Simulation summary

wurtsalt ZnZrN2 in P3m1
functional: r²SCAN
electron density-of-states effective mass: 8.91 m_0
lightest principal electron mass: 0.97 m_0
heaviest principal electron mass: 12.4 m_0
vertical energy gap from the conduction band edge to the next band up: 2.25 eV
density of states effective mass of holes mdh: 1.22 m_0
minimum eigenvalue of the hole effective-mass tensor: 0.46 m_0

orthorhombic Ag2Se in Pbcm, No. 57
functional: r²SCAN
electron density-of-states effective mass: 0.73 m_0
lightest principal electron mass: 0.25 m_0
heaviest principal electron mass: 0.43 m_0
vertical energy gap from the conduction band edge to the next band up: 0.51 eV
density of states effective mass of holes mdh: 1.69 m_0
minimum eigenvalue of the hole effective-mass tensor: 0.61 m_0
observed: Ag2Se (P212121): electron mass = 0.12 m_e, hole mass = 0.54 m_e

beta-PtO2 in Pnnm, No. 58
functional: r²SCAN
crystal density: 11.73 g/cm^3
energy relative to the most stable decomposition products: -171 meV per atom
cohesion energy: 4.41 eV atom⁻¹
observed: PtO2 (phase not stated): density = 10200 kg/m³ (298 K)

orthorhombic Ta2P in Pnnm, No. 58
functional: r²SCAN
net spin moment: 0.0 μ_B/atom

cubic PbO in P213, No. 198
functional: r²SCAN
crystal density: 9.38 g/cm^3
energy relative to the most stable decomposition products: 60 meV per atom
cohesion energy: 4.02 eV atom⁻¹
observed: PbO (phase not stated): density = 9.13 g/cm³, cohesive energy = 662 kJ/mol, or 3.43 eV per atom (heats of formation)

rhombohedral Ag3O in R-3, No. 148
functional: r²SCAN
formation enthalpy: -0.1 eV atom⁻¹

orthorhombic AuSrN in Pnma, No. 62
functional: HSE
calculated energy band gap: 1.4 eV

cubic Cd4Zr3Sc in Im-3m, No. 229
functional: r²SCAN
calculated energy band gap: 0.0 eV

rhombohedral SnKSbAs2 in R3m, No. 160
functional: r²SCAN with spin-orbit coupling
spin splitting at the top of the valence band with the r2SCAN meta-GGA: 97 meV
spin splitting at the bottom of the conduction band with the r2SCAN meta-GGA: 4 meV
CBM Rashba splitting parameter calculated with r²SCAN: 0.39 eV Å
proportion of conduction band edge spin polarization along one axis, r2SCAN meta-GGA: 50 %
valley splitting energy at the top of the valence band with the r2SCAN meta-GGA: 97 meV

orthorhombic SnAgCs2Cl5 in Ima2, No. 46
functional: r²SCAN
formation enthalpy: -1.5 eV atom⁻¹

trigonal HfPtSe2S2 in P-3m1, No. 164
functional: r²SCAN+D4
formation enthalpy: -1.1 eV atom⁻¹

tetragonal ScMg2O2N in I4/mmm, No. 139
functional: r²SCAN
lightest principal electron mass: 0.20 m_0
electron density-of-states effective mass: 1.03 m_0
vertical energy gap from the conduction band edge to the next band up: 3.36 eV
smallest vertical gap to the next band up among states near the conduction band edge: 2.02 eV
splitting between the spin-up and spin-down conduction band minima: 0.00 eV
minimum eigenvalue of the hole effective-mass tensor: 0.25 m_0

triclinic CuI7 in P1, No. 1
functional: HSE
calculated minimum direct band gap: 1.34 eV

perovskite MgNaH3
functional: at 0 K, the Pockels tensor
largest linear electro-optic coefficient at constant strain: 0.00 pm/V
maximum clamped EO figure of merit n³r/εr (εr in the field direction): 0.00 pm/V
clamped Pockels figure of merit n³r maximised over direction: 0.0 pm/V

rhombohedral PtRh3Ba2 in R-3m, No. 166
functional: r²SCAN+rVV10
remark: the magnetic order is undecided
maximum local magnetic moment: 0.19 Bohr magnetons
net magnetization: 0.05 T
magnitude of the spin polarisation of the Fermi-level density of states: 38 %
energetic preference for ferromagnetism over the lowest-lying alternative ordering: 1 meV per magnetic atom

orthorhombic Ru2Y2Ge in Immm, No. 71
functional: r²SCAN
formation enthalpy: -0.5 eV atom⁻¹